We ran rev-vdW-DF2 on the Al(N(CH<sub>3</sub>)<sub>2</sub>)2(Me-amd) adsorbate on the (Al,Sc)-terminated Al<sub>3</sub>Sc(111) slab (Me-amd: N,N'-dimethylacetamidinate) and found that its d(Al–C) in the adsorbate is 2.39 angstrom and its internal C-C bond length of the adsorbate is 1.50 angstrom. We ran rev-vdW-DF2 on AlH(EtCp) adsorbed on Al/Co-terminated CoAl(110) (remark: some starts fell apart, so it may be short-lived) and found that its d(Al–C) in the adsorbate is 2.09 angstrom and its d(Al–H) in the adsorbate is 1.96 angstrom.